Calculated properties

orthorhombic C₄H₁₂AlF₅N₁₀ in Fdd2, orthorhombic | r2SCAN+rVV10 | energy offset between the first and second valence bands: 0.00 eV
orthorhombic LaYSe₃ in Pnma, orthorhombic | r2SCAN+rVV10 | energy offset between the first and second valence bands: 0.00 eV
triclinic TlAgSn₂Cl₆ in P1, triclinic | r2SCAN+rVV10 | energy offset between the first and second valence bands: 0.22 eV
monoclinic C₁₀H₁₈OS₄ in P2₁, monoclinic | r2SCAN+rVV10 | energy offset between the first and second valence bands: 0.00 eV
monoclinic BaGa₂TiO₆ in C2/c, monoclinic | DFT-r2SCAN | energy offset between the first and second valence bands: 0.04 eV
monoclinic BaNiN₃ in C2/m, monoclinic | DFT-r2SCAN | energy offset between the first and second valence bands: 0.23 eV
rhombohedral Rb₂K₂HgBi₂ in R3̄m, rhombohedral | r2SCAN+rVV10 | energy offset between the first and second valence bands: 0.00 eV
triclinic C₈H₇N₃O₃S in P1̄, triclinic | r2SCAN+rVV10 | energy offset between the first and second valence bands: 0.00 eV
RbTiCl5 in Imm2 | r2SCAN+rVV10 | energy offset between the first and second valence bands: 0.21 eV
monoclinic BiInCl₄ in C2/c, monoclinic | r2SCAN+rVV10 | energy offset between the first and second valence bands: 0.51 eV
monoclinic C₁₄H₈Br₂ in C2/c, monoclinic | r2SCAN+rVV10 | energy offset between the first and second valence bands: 0.00 eV
rhombohedral Ba₄PtO₆ in R3̄c, rhombohedral | DFT-r2SCAN | energy offset between the first and second valence bands: 0.15 eV
triclinic C₁₃H₈Br₂ClN₃O₂ in P1̄, triclinic | r2SCAN+rVV10 | energy offset between the first and second valence bands: 0.01 eV
Fe2As3P in Pm | DFT-r2SCAN | energy offset between the first and second valence bands: 0.06 eV
monoclinic Rb₂HfCl₄F₂ in C2/m, monoclinic | r2SCAN+rVV10 | energy offset between the first and second valence bands: 0.01 eV
C12H10CrO3S in P21 | r2SCAN+rVV10 | energy offset between the first and second valence bands: 0.00 eV
tetragonal Ba₂WMoO₈ in I4̄, tetragonal | DFT-r2SCAN | energy offset between the first and second valence bands: 0.00 eV
monoclinic Ba₃Sn₂As₄ in P2₁/c, monoclinic | r2SCAN+rVV10 | energy offset between the first and second valence bands: 0.00 eV
rhombohedral ErBe₃P₃ in R3̄, rhombohedral | DFT-r2SCAN | energy offset between the first and second valence bands: 0.00 eV
trigonal Cs₃Er(AsO₄)₂ in P3̄m1, trigonal | DFT-r2SCAN | energy offset between the first and second valence bands: 0.00 eV
orthorhombic GaBF₄ in Pnma, orthorhombic | DFT-r2SCAN | energy offset between the first and second valence bands: 0.00 eV
orthorhombic Ga₂GeS₄ in Cccm, orthorhombic | DFT-r2SCAN | energy offset between the first and second valence bands: 0.00 eV
FrNa2Cu3P2 in R-3m | DFT-r2SCAN | energy offset between the first and second valence bands: 0.00 eV
Tl3LaTm2Se6 in C2/m | r2SCAN+rVV10 | energy offset between the first and second valence bands: 1.00 eV